[DFT-r2SCAN] interstitial H in amorphous In-Ga-Sn-Zn oxide (In:Ga:Sn:Zn = 2:1:1:2), charge -1, with H bonded to Zn at 1.66 Å, Zn at 1.73 Å, Zn at 2.17 Å, and 2.50 Å from the nearest O (remark: a learned potential made the glass; this method's wavenumbers just missed their lab check): highest harmonic wavenumber of H = 1548 cm-1, Bader charge of H = -0.43 e
[DFT-r2SCAN] H interstitial in amorphous In-Al-O (In:Al = 2:1), charge -1, with H bonded to In at 1.78 Å, and 2.64 Å from the nearest O (remark: a learned potential made the glass; this method's wavenumbers just missed their lab check): highest harmonic wavenumber of H = 1606 cm-1, Bader charge of H = -0.44 e
[DFT-r2SCAN] interstitial H in amorphous In-Ti oxide (In:Ti = 5:1), charge -1, with H bonded to In at 1.80 Å, In at 2.08 Å, and 2.67 Å from the nearest O (remark: a learned potential made the glass; this method's wavenumbers just missed their lab check): highest harmonic wavenumber of H = 1542 cm-1, Bader charge of H = -0.41 e
[DFT-r2SCAN] an O vacancy holding one H in amorphous In-Ga-Sn oxide (In:Ga:Sn = 1:1:1), charge -1, with H bonded to Sn at 1.91 Å, In at 1.97 Å, and 2.65 Å from the nearest O (remark: a learned potential made the glass; this method's wavenumbers just missed their lab check): highest harmonic wavenumber of H = 1364 cm-1, Bader charge of H = -0.45 e
[DFT-r2SCAN] interstitial H in amorphous In-Mg oxide (In:Mg = 5:1), charge -1, with H bonded to In at 1.81 Å, In at 1.88 Å, and 2.61 Å from the nearest O (remark: a learned potential made the glass; this method's wavenumbers just missed their lab check): highest harmonic wavenumber of H = 1796 cm-1, Bader charge of H = -0.44 e
[DFT-r2SCAN] H_O (one H on an O site) in amorphous In-Sn-Zn oxide with In:Sn:Zn = 3:1:2, charge -1, with H bonded to Zn at 1.71 Å, In at 1.89 Å, and 2.54 Å from the nearest O (remark: a learned potential made the glass; this method's wavenumbers just missed their lab check): highest harmonic wavenumber of H = 1501 cm-1, Bader charge of H = -0.46 e
[DFT-r2SCAN] V_O+H complex in a-InGeO with In:Ge = 5:1, charge +1, with H bonded to In at 1.88 Å, In at 2.06 Å, and 2.87 Å from the nearest O (remark: a learned potential made the glass; this method's wavenumbers just missed their lab check): highest harmonic wavenumber of H = 1369 cm-1, Bader charge of H = -0.46 e
[DFT-r2SCAN] an O vacancy holding one H in amorphous In-Sn-Zn oxide (In:Sn:Zn = 1:1:1), charge +1, with H bonded to Sn at 1.81 Å, and 2.56 Å from the nearest O (remark: a learned potential made the glass; this method's wavenumbers just missed their lab check): highest harmonic wavenumber of H = 1519 cm-1, Bader charge of H = -0.46 e